Formula & System & Functional & Remark & Energy at the proposed path's maximum minus that of the non-interacting adsorbed products [eV] \\
\hline
Si$_3$H$_8$(a) → SiH$_3$SiH$_2$SiH$_2$(a) + H(a) on Si-terminated NbSi$_2$(10$\bar{1}$2) predosed to a coverage of 5.2 I atoms/nm² & surface cell area 1.53 nm² & r²SCAN+rVV10//rev-vdW-DF2 & the same calculation in rev-vdW-DF2 missed its lab check on clean surfaces' barriers; the layer rearranges into a higher form than its reference, and a lower one may exist; the surface itself rearranges; no saddle, as the path falls straight to the products & 0.71 \\
decomposition of surface-bound N$_2$O to surface-bound NO and N on Mo(110) with 10.7 coadsorbed O atoms per nm² & surface cell area 1.12 nm² & optB88-vdW//rev-vdW-DF2 & the same calculation in rev-vdW-DF2 missed its lab check on clean surfaces' barriers; the layer rearranges into a higher form than its reference, and a lower one may exist; the layer has a lower arrangement that the search missed; the barrier may be far too high, as the path may not begin at the reactant's lowest pose; the barrier may be far too high, as the top wasn't joined to the reactant; no saddle, as the path falls straight to the products & 2.92 \\